* a shorted capacitor of tetragonal (P42/nmc) ZrO2 (100) between N-ended TiN(111) electrodes, 8 cation planes thick, clamped to the polar phase's lattice, pseudocubic indices, fourfold axis in the plane along the polar phase's long axis, rock-salt TiN strained to fit the film, abrupt single-domain model, at the narrower of its two interfaces: r2SCAN+rVV10 (remark: not checked against measurements; an electrode reconstructed; the film reconstructed here) areal density of contacts from the film's Zr to the electrode's Ti 18.8 per nm², shortest length of contacts from the film's Zr to the electrode's Ti 2.83 Å, mean length of contacts from the film's Zr to the electrode's Ti 3.39 Å